When U2ONS2 (P-4m2) is calculated with r²SCAN+rVV10, the maximum local magnetic moment is 1.42 μB, the magnetisation μ0M is 0.36 T and the magnitude of the spin polarization at the Fermi level is 100 %.

We ran r²SCAN+rVV10 on Fe₄CaP₄ (P4/mmm) and found that its ρ_calc is 4.64 g/cm3, its energy above the convex hull of competing phases is 151 meV/atom, its E_coh is 4.49 eV/atom and its total DOS at the Fermi energy is 0.41 per eV per atom.

When CuNi₄Eu (P6/mmm) is calculated with r2SCAN meta-GGA, the maximum local magnetic moment is 6.66 μB, the magnetisation μ0M is 0.71 T and the magnitude of the spin polarization at the Fermi level is 74 %.

When P₄S₁₆ (P1̄) is calculated with r²SCAN+D4, the atomic volume is 26.6 Å³ per atom.

When Mn₂K₂OS₂ (I4/mmm) is calculated with r²SCAN+rVV10, the atomic volume is 19.5 Å³ per atom.

We ran DFT (PBE) on LiSc3Al2 (P-3m1) and found that its ρ_calc is 2.73 g/cm3, its energy above the convex hull of competing phases is 11 meV/atom, its E_coh is 3.79 eV/atom and its total DOS at the Fermi energy is 0.85 per eV per atom.

When VEu₂O₄ (I4/mmm) is calculated with r²SCAN+rVV10, the E_f is -3.21 eV/atom.

When ThTi2Ge2C (P4/mmm) is calculated with r2SCAN meta-GGA, the ρ_calc is 7.88 g/cm3, the E_coh is 5.96 eV/atom and the total DOS at the Fermi energy is 0.534 per eV per atom.